First-principles data

HSE06 ΔSCF on r²SCAN+rVV10 geometries predicts that a surface Zn atom (bonded to 4 O, and to F of the adsorbate; 1.1 Å below the adsorbate-free surface's top heavy atom) beside reacted ClF3 (split into ClF2 (on O and Zn) and F (on Zn)) on hydroxylated wurtzite ZnO(0001) surface with 5.6 OH per nm² in bridge sites (adsorption density 0.92 nm⁻²) (remark: its lab check passed, but had no case like this; the slab has an unscreened polarization field; the slab's own field lowers the top's lines by roughly 0.2 eV against the substrate's; other products may be lower) has an EB(Zn 2p3/2) − EB(substrate Zn 2p3/2) of 0.27 eV.